CO2 on an unpassivated Ge(100) wafer surface, p(2×2) with buckled dimers, molecularly adsorbed at 0.78 per nm² by r2SCAN+rVV10 => sum of the net atomic Bader charges over the adsorbate -0.05 e, ΔE_vac on adsorption -0.03 eV
C2 adsorbed on Mo(110) with an O precoverage of 10.7 nm⁻², surface cell area 1.12 nm² by rev-vdW-DF2 (remark: the layer rearranges into a higher form than its reference, and a lower one may exist; the layer has a lower arrangement that the search missed) => Bader net charge Q_ads -1.24 e, adsorption-induced work function change 0.06 eV, harmonic ν_max of the adsorbate 1446 cm-1
CH3CH(CH3)O on Cu(111) by rev-vdW-DF2 => Bader net charge Q_ads -0.55 e, ΔWF on adsorption, 0.9 nm² per adsorbate -0.67 eV, harmonic ν_max of the adsorbate 3011 cm-1
adsorbed CCHCHCHCC on Al-terminated RuAl(100) by rev-vdW-DF2 => Bader net charge Q_ads -3.90 e, ΔWF on adsorption, 1.07 nm² per adsorbate 0.33 eV, harmonic ν_max of the adsorbate 3045 cm-1
Ru(cod) adsorbed on Ru(0001), cod: 1,5-cyclooctadiene by rev-vdW-DF2 => Bader net charge Q_ads 0.09 e, ΔWF on adsorption, 1.02 nm² per adsorbate -1.12 eV, harmonic ν_max of the adsorbate 3012 cm-1
SiIOC(CH3)(CHC(CH3)(O)) on CoSi(100) terminated by both Co and Si by rev-vdW-DF2 (remark: close to its periodic image, so may depend on the cell's size) => Bader net charge Q_ads -0.77 e, ΔWF on adsorption, 1.17 nm² per adsorbate -0.36 eV, harmonic ν_max of the adsorbate 3057 cm-1
AlHMe2 adsorbed on α-quartz SiO2(0001) with 9.7 geminal silanols per nm², molecularly adsorbed at 0.70 per nm² by r2SCAN+rVV10 => sum of the net atomic Bader charges over the adsorbate 0.10 e, ΔE_vac on adsorption 0.29 eV
CH2CC on Co(0001) by rev-vdW-DF2 => Bader net charge Q_ads -0.84 e, ΔWF on adsorption, 0.85 nm² per adsorbate -0.30 eV, harmonic ν_max of the adsorbate 3070 cm-1
Mo(N(CH3)2)4 adsorbed on Si-terminated tetragonal MoSi2(112) precovered with 15.7 Si per nm², 1.65 nm² cell by rev-vdW-DF2 (remark: the surface itself rearranges; the layer rearranges into a lower form than its reference; an adsorbed state may be short-lived; the search may have missed a lower arrangement of the layer; the layer is metastable) => Bader net charge Q_ads -0.70 e, adsorption-induced work function change -1.38 eV, harmonic ν_max of the adsorbate 3067 cm-1
Cl/C54-TiSi2(111) (Si-terminated, 8.8 preadsorbed Si/nm²), surface cell area 1.36 nm² by rev-vdW-DF2 => Bader net charge Q_ads -0.72 e, adsorption-induced work function change 0.08 eV, harmonic ν_max of the adsorbate 320 cm-1
Al(C2H5)Cp adsorbed on Al/Ir-terminated IrAl(110) by rev-vdW-DF2 => Bader net charge Q_ads 0.29 e, ΔWF on adsorption, 1.02 nm² per adsorbate -0.89 eV, harmonic ν_max of the adsorbate 3069 cm-1
atomic N adsorbed on bare TiN(100), coverage 0.86 per nm² by r2SCAN+rVV10 (remark: a bond of the surface opens) => sum of the net atomic Bader charges over the adsorbate -1.23 e, work function change upon adsorption 0.33 eV, magnitude of the net Hirshfeld spin moment on the adsorbate 0.00 μB